{"formula": "Cs2CaAg2(SCN)6·2H2O", "sg": "P21/c", "xc": "r2SCAN", "r2SCAN gap without the coupling [eV]": 3.70}
{"formula": "CrMnGaN", "sg": "P3̄m1, no. 164", "xc": "r2SCAN", "mean Bader basin volume (Cr) [Å³]": 10.0, "mean Bader basin volume (Mn) [Å³]": 10.1, "mean Bader basin volume (Ga) [Å³]": 16.9, "mean Bader basin volume (N) [Å³]": 9.8}
{"formula": "K4PbNp3O12", "sg": "Im-3m", "xc": "r2SCAN", "elastic constant (C11) [GPa]": 223, "elastic constant (C12) [GPa]": 44.6, "elastic constant (C44) [GPa]": 28.5}
{"formula": "magnesium orthotellurate (Mg₃TeO₆)", "sg": "P2₁/c, no. 14", "xc": "r2SCAN", "energy above hull [meV/atom]": 49, "cohesive energy [eV/atom]": 4.73, "density [g/cm³]": 4.76, "formation energy with spin-orbit coupling [eV/atom]": -2.280, "measured": "Mg3TeO6 (R-3): density = 4.45 g/cm³ (single crystal, X-ray density, X-ray diffraction)"}
{"formula": "C₄H₈AgFN₈", "sg": "P1̄, no. 2", "xc": "r2SCAN+rVV10", "formation energy [eV/atom]": -0.25}
{"formula": "LiY(CO₃)₂", "sg": "C2/c, no. 15", "xc": "r2SCAN", "electron mass (at 8° from the normal to the ab plane) [m_e]": 1.3, "electron mass (along b) [m_e]": 1.9, "electron mass (at 8° from a) [m_e]": 5.6}
{"formula": "MoCrP", "sg": "P-62m", "xc": "r2SCAN", "elastic constant (C11) [GPa]": 323, "elastic constant (C12) [GPa]": 105, "elastic constant (C13) [GPa]": 191, "elastic constant (C33) [GPa]": 250, "elastic constant (C44) [GPa]": 126}
{"formula": "Sr₂Pd₃Si₅", "sg": "Ibam, no. 72", "xc": "r2SCAN", "absorption of a small sphere in water (400 to 700 nm) [μm²/μm³]": 23, "absorption of a small sphere in water (700 to 1350 nm) [μm²/μm³]": 6.5}
{"formula": "LaNb₈O₁₄", "sg": "Pbam, no. 55", "xc": "r2SCAN", "field gradient Vzz (La) [×10²¹ V/m²]": -14.4, "field gradient's asymmetry (La)": 0.27, "quadrupole coupling size (La) [MHz]": 71.8, "highest NQR line (La) [MHz]": 15.3}
{"formula": "Rb₂ThO₃", "sg": "C2/m, no. 12", "xc": "HSE06", "computed band gap [eV]": 4.83}
{"formula": "Ca₂NiRh₃Si₄", "sg": "P4̄m2, no. 115", "xc": "r2SCAN", "volume [Å³/atom]": 16.3}
{"formula": "Y3Mg7Ir4", "sg": "C2/m", "xc": "r2SCAN", "states at the Fermi level per eV per atom of its element (Y 4d)": 0.61, "states at the Fermi level per eV per atom of its element (Ir 5d)": 0.30}